Calculated properties

Al₂SbAs (P-4m2), point defect Bᵢ, ordered phase of the alloy by HSE06 (remark: a lower state may be missing; this method missed its lab check) => highest stable charge 1 e, lowest stable charge -1 e